Computed values

Within r²SCAN, GaNb4Si (space group P4/mcc) is found to have an atomic volume of 17 Å³/atom.
Within r²SCAN, La3YMg (space group C2/m) is found to have a partial DOS of La 5d states at E_F per eV and La atom of 0.85, a partial DOS of La 4f states at E_F per eV and La atom of 0.097 and a partial DOS of Y 4d states at E_F per eV and Y atom of 0.81.